{"compound": "low-density amorphous InGaZnO4 (5.53 g/cm³)", "system": "O atom (bonded to 3 In and 1 Ga; 2.77 Å from the defect) at an O vacancy (charge 0; the missing O was bonded to 2 Ga and 3 Zn; nearest metals Zn at 1.7 Å, Ga at 1.7 Å, Ga at 2.3 Å, Zn at 2.4 Å and Zn at 2.5 Å)", "method": "r2SCAN", "remark": "not checked against measurements; a learned potential made the glass; with the core hole its sign may differ", "initial-state ΔBE(O 1s) vs. the O mean in the defect-free film [eV]": 0.36, "O 1s binding energy shift without final-state effects, relative to the same atom in the absence of the defect [eV]": -0.27}